First-principles data

Within vdW-DF3-opt2, Sn$_2$S$_2$SeTe (space group P3m1) (cell parameters taken from Ti$_2$S$_2$SeTe) is found to have an electronic DOS in a window of about ±0.2 eV centered on the Fermi energy of 0.350 states/eV per atom.
Cr$_2$CoAl$_3$ (space group P4/mmm) was studied in r²SCAN (remark: not the ground state), where its electronic DOS in a window of about ±0.2 eV centered on the Fermi energy equals 0.365 states/eV per atom, its spin polarization ratio near the Fermi energy equals -40.61 % and its maximum spin magnetic moment on a single atom equals 2.687 μ_B.
TaW$_2$Nb (space group C2/m) was studied in PBEsol, where its electronic DOS in a window of about ±0.2 eV centered on the Fermi energy equals 0.727 states/eV per atom, its average v$_F$ equals 6.367 10⁵ m/s, its polycrystalline shear modulus in the Voigt-Reuss-Hill approximation equals 84.95 GPa, its E$_{Hill}$ equals 229.6 GPa, its ħω_p (directional average) equals 7.938 eV and its direction-averaged ρλ equals 6.639 10⁻¹⁶ Ω m².
SnGe$_3$ (space group R-3m) (+1% uniaxial deformation along [11-20]) was studied in PBEsol, where its electronic DOS in a window of about ±0.2 eV centered on the Fermi energy equals 0.061 states/eV per atom, its E$_{strain}$ equals 0.693 meV atom⁻¹ and its uniaxial stress (+ tensile, − compressive) equals 0.875 GPa.
BaRh2P2 (space group I4/mmm) was studied in TPSS, where its electronic DOS in a window of about ±0.2 eV centered on the Fermi energy equals 0.621 states/eV per atom.
Within LDA, PtAuZn (space group I4mm) is found to have an electronic DOS in a window of about ±0.2 eV centered on the Fermi energy of 0.271 states/eV per atom and an average v$_F$ of 9.996 10⁵ m/s.
MgSc2In (space group Pmmm) was studied in optB88-vdW, where its electronic DOS in a window of about ±0.2 eV centered on the Fermi energy equals 0.972 states/eV per atom, its ħω_p (directional average) equals 3.375 eV and its direction-averaged ρλ equals 15.68 10⁻¹⁶ Ω m².
Hf4CN2 (space group I4/mmm) was studied in rev-vdW-DF2, where its electronic DOS in a window of about ±0.2 eV centered on the Fermi energy equals 0.456 states/eV per atom.
Ag$_5$Sn (space group P-62m) (+1% equibiaxial strain in (0001)) was studied in r²SCAN, where its electronic DOS in a window of about ±0.2 eV centered on the Fermi energy equals 0.317 states/eV per atom and its average in-plane stress (σ$_{xx}$ + σ$_{yy}$)/2 (tensile > 0) equals 1.524 GPa.
zirconium trialuminide (ZrAl$_3$) (space group Pm-3m) (at a pressure of 12 GPa) was studied in GW (G0W0@PBEsol), where its electronic DOS in a window of about ±0.2 eV centered on the Fermi energy equals 0.435 states/eV per atom and its average v$_F$ equals 7.303 10⁵ m/s.
Within r²SCAN, NbZrCGe (space group P-6m2) is found to have an electronic DOS in a window of about ±0.2 eV centered on the Fermi energy of 0.532 states/eV per atom.
Within optB88-vdW, Ti3S2Se4 (space group P3m1) is found to have an electronic DOS in a window of about ±0.2 eV centered on the Fermi energy of 0.278 states/eV per atom.
Within HISS, PdRh$_2$Zn (space group I-4m2) is found to have an electronic DOS in a window of about ±0.2 eV centered on the Fermi energy of 0.312 states/eV per atom and an average v$_F$ of 4.026 10⁵ m/s.
LaAu4 (space group I4/mmm) was studied in WC, where its electronic DOS in a window of about ±0.2 eV centered on the Fermi energy equals 0.362 states/eV per atom.
Within LDA, HfNi$_6$Sb (space group P4/mmm) is found to have an electronic DOS in a window of about ±0.2 eV centered on the Fermi energy of 0.454 states/eV per atom.
Within r²SCAN, Al$_6$ZrSn (space group Amm2) (remark: doubtful) is found to have an electronic DOS in a window of about ±0.2 eV centered on the Fermi energy of 0.364 states/eV per atom.
Within PBEsol, YMgAl (space group P-62m) is found to have an electronic DOS in a window of about ±0.2 eV centered on the Fermi energy of 0.610 states/eV per atom.
Hf$_2$TaSe$_4$Te$_2$ (space group P3m1) (-0.5% uniaxial deformation along [1-100]) was studied in rVV10, where its electronic DOS in a window of about ±0.2 eV centered on the Fermi energy equals 0.402 states/eV per atom, its E$_{strain}$ equals 0.153 meV atom⁻¹ and its uniaxial stress (+ tensile, − compressive) equals -0.389 GPa.
RuPt (space group P4/mmm) was studied in PBEsol, where its electronic DOS in a window of about ±0.2 eV centered on the Fermi energy equals 1.368 states/eV per atom and its average v$_F$ equals 4.896 10⁵ m/s.
Within TM, HfTiInAl (space group P4mm) is found to have an electronic DOS in a window of about ±0.2 eV centered on the Fermi energy of 0.822 states/eV per atom and an average v$_F$ of 3.221 10⁵ m/s.
Nb$_5$Ag (space group P4/mmm) (cell parameters taken from Nb$_5$Cu) was studied in PBEsol, where its electronic DOS in a window of about ±0.2 eV centered on the Fermi energy equals 0.929 states/eV per atom.
C15 Laves phase TaV$_2$ (+0.8% equibiaxial strain in (111)) was studied in PBEsol, where its electronic DOS in a window of about ±0.2 eV centered on the Fermi energy equals 1.482 states/eV per atom, its E$_{strain}$ equals 0.818 meV atom⁻¹ and its average in-plane stress (σ$_{xx}$ + σ$_{yy}$)/2 (tensile > 0) equals 1.363 GPa.
Ti$_3$C$_2$N (space group P-3m1) was studied in HSE12s, where its electronic DOS in a window of about ±0.2 eV centered on the Fermi energy equals 0.166 states/eV per atom.
Within HSEsol, TiCu$_2$Sn (space group P4/mmm) is found to have an electronic DOS in a window of about ±0.2 eV centered on the Fermi energy of 0.489 states/eV per atom and an average v$_F$ of 4.577 10⁵ m/s.
Mg$_2$WCu$_3$ (space group P4/mmm) was studied in WC, where its electronic DOS in a window of about ±0.2 eV centered on the Fermi energy equals 0.406 states/eV per atom.
Within HSE06, Zr2Cu2GaAl (space group P-6m2) is found to have an electronic DOS in a window of about ±0.2 eV centered on the Fermi energy of 0.555 states/eV per atom.
Au$_2$CuSbSe$_4$ (space group I-42m) (at a pressure of 1.5 GPa) was studied in PBEsol, where its electronic DOS in a window of about ±0.2 eV centered on the Fermi energy equals 0.447 states/eV per atom.
Ni3In2Bi (space group P-6m2) was studied in revTPSS (remark: doubtful), where its electronic DOS in a window of about ±0.2 eV centered on the Fermi energy equals 0.445 states/eV per atom.
Within PBEsol, Sc2NS (space group R-3m) is found to have an electronic DOS in a window of about ±0.2 eV centered on the Fermi energy of 0.338 states/eV per atom, an average v$_F$ of 5.274 10⁵ m/s, a polycrystalline shear modulus in the Voigt-Reuss-Hill approximation of 106.0 GPa, an E$_{Hill}$ of 257.3 GPa, an elastic stiffness c11 of 286.8 GPa and an elastic stiffness c12 of 78.18 GPa.
Within HSE06, WTi$_4$C$_5$ (space group I4/m) is found to have an electronic DOS in a window of about ±0.2 eV centered on the Fermi energy of 0.213 states/eV per atom.
Ca$_2$ScS$_3$ (space group P-3m1) (cell parameters taken from Ca$_2$YS$_3$) was studied in PBEsol, where its electronic DOS in a window of about ±0.2 eV centered on the Fermi energy equals 0.316 states/eV per atom.
CuAsSe (space group P-3m1) was studied in optB86b-vdW, where its electronic DOS in a window of about ±0.2 eV centered on the Fermi energy equals 0.308 states/eV per atom.